Computed values

Q: What does DFT-r2SCAN give for In<sub>3</sub>AuNi<sub>2</sub>Y<sub>3</sub> [P-62m]?
A: The optical absorption per unit volume of a small spherical particle in water between 400 and 700 nm is 16 μm²/μm³ and the optical absorption per unit volume of a small spherical particle in water between 700 and 1350 nm is 4.9 μm²/μm³.

Q: What does DFT-r2SCAN give for ScB<sub>4</sub> [P4/mbm]?
A: The optical absorption per unit volume of a small spherical particle in water between 400 and 700 nm is 18 μm²/μm³ and the optical absorption per unit volume of a small spherical particle in water between 700 and 1350 nm is 9.5 μm²/μm³.

Task: estimate the DFT-r2SCAN result for La<sub>6</sub>C<sub>2</sub>O<sub>3</sub>N [C2/m].
Answer: optical absorption per unit volume of a small spherical particle in water between 400 and 700 nm 13 μm²/μm³ and optical absorption per unit volume of a small spherical particle in water between 700 and 1350 nm 12 μm²/μm³

Q: What does DFT-r2SCAN give for AgMgY [Pnma]?
A: The optical absorption per unit volume of a small spherical particle in water between 400 and 700 nm is 28 μm²/μm³ and the optical absorption per unit volume of a small spherical particle in water between 700 and 1350 nm is 4.5 μm²/μm³.

Task: estimate the DFT-r2SCAN result for CuYSi [P-6m2].
Answer: optical absorption per unit volume of a small spherical particle in water between 400 and 700 nm 29 μm²/μm³ and optical absorption per unit volume of a small spherical particle in water between 700 and 1350 nm 4.7 μm²/μm³

Task: estimate the DFT-r2SCAN result for Al<sub>3</sub>Au<sub>9</sub>Sr [C2/m].
Answer: optical absorption per unit volume of a small spherical particle in water between 400 and 700 nm 21 μm²/μm³ and optical absorption per unit volume of a small spherical particle in water between 700 and 1350 nm 3.2 μm²/μm³

Q: What does DFT-r2SCAN give for Al<sub>4</sub>Pt<sub>3</sub>RhCa<sub>2</sub> [P-4m2]?
A: The optical absorption per unit volume of a small spherical particle in water between 400 and 700 nm is 24 μm²/μm³ and the optical absorption per unit volume of a small spherical particle in water between 700 and 1350 nm is 4.6 μm²/μm³.

Q: What does DFT-r2SCAN give for ZnCo [P4/mmm]?
A: The optical absorption per unit volume of a small spherical particle in water between 400 and 700 nm is 15 μm²/μm³ and the optical absorption per unit volume of a small spherical particle in water between 700 and 1350 nm is 4.0 μm²/μm³.

Q: What does DFT-r2SCAN give for La<sub>2</sub>CF [R3m]?
A: The optical absorption per unit volume of a small spherical particle in water between 400 and 700 nm is 12 μm²/μm³ and the optical absorption per unit volume of a small spherical particle in water between 700 and 1350 nm is 11 μm²/μm³.

Q: What does DFT-r2SCAN give for Ga<sub>2</sub>MgY [P4/mmm]?
A: The optical absorption per unit volume of a small spherical particle in water between 400 and 700 nm is 13 μm²/μm³ and the optical absorption per unit volume of a small spherical particle in water between 700 and 1350 nm is 4.4 μm²/μm³.

Task: estimate the DFT-r2SCAN result for Zr4AlGe [I422].
Answer: optical absorption per unit volume of a small spherical particle in water between 400 and 700 nm 16 μm²/μm³ and optical absorption per unit volume of a small spherical particle in water between 700 and 1350 nm 5.8 μm²/μm³

Task: estimate the DFT-r2SCAN result for Zn<sub>2</sub>PtTi<sub>5</sub> [I4/mmm].
Answer: optical absorption per unit volume of a small spherical particle in water between 400 and 700 nm 15 μm²/μm³ and optical absorption per unit volume of a small spherical particle in water between 700 and 1350 nm 4.8 μm²/μm³

Q: What does DFT-r2SCAN give for Mg<sub>2</sub>La [P6<sub>3</sub>/mmc]?
A: The optical absorption per unit volume of a small spherical particle in water between 400 and 700 nm is 25 μm²/μm³ and the optical absorption per unit volume of a small spherical particle in water between 700 and 1350 nm is 4.5 μm²/μm³.

Task: estimate the DFT-r2SCAN result for RhBaP [Cmce].
Answer: optical absorption per unit volume of a small spherical particle in water between 400 and 700 nm 20 μm²/μm³ and optical absorption per unit volume of a small spherical particle in water between 700 and 1350 nm 4.6 μm²/μm³

Task: estimate the DFT-r2SCAN result for SrAg2Ga6 [Immm].
Answer: optical absorption per unit volume of a small spherical particle in water between 400 and 700 nm 11 μm²/μm³ and optical absorption per unit volume of a small spherical particle in water between 700 and 1350 nm 5.1 μm²/μm³

Task: estimate the DFT-r2SCAN result for W3Ni3C [Fd-3m].
Answer: optical absorption per unit volume of a small spherical particle in water between 400 and 700 nm 12 μm²/μm³ and optical absorption per unit volume of a small spherical particle in water between 700 and 1350 nm 3.1 μm²/μm³